First-principles data

compound	space group	method	remark	ω_max(Γ) [cm^-1]
monoclinic CoSeO₄·H₂O	C2/c, monoclinic	r2SCAN+U	without LO-TO splitting	3332
rhombohedral Hf₆O	R3̄, rhombohedral	r2SCAN meta-GGA	without LO-TO splitting	423
Chevrel-phase Mo₃Se₄	-	r2SCAN meta-GGA	without LO-TO splitting	299
triclinic Cr₃(PO₄)₂ (chromous phosphate)	P1̄, triclinic	r2SCAN+U	without LO-TO splitting	1110